{"formula": "SrCaZn2Ge2", "sg": "P-3m1", "xc": "DFT (r2SCAN)", "ε2 at 0.5 eV excluding the intraband (Drude) term": 3.0, "ε2 at 0.75 eV excluding the intraband (Drude) term": 0.15, "ε2 at 1 eV excluding the intraband (Drude) term": 1.5, "ε2 at 1.25 eV excluding the intraband (Drude) term": 14, "ε2 at 1.5 eV excluding the intraband (Drude) term": 22, "ε2 at 2 eV excluding the intraband (Drude) term": 31}
{"formula": "sodium tetrahydridogallate", "sg": "Cmcm", "xc": "DFT (r2SCAN)", "avg. Bader charge (Na) [e]": 0.88, "avg. Bader charge (Ga) [e]": 1.08, "avg. Bader charge (H) [e]": -0.49}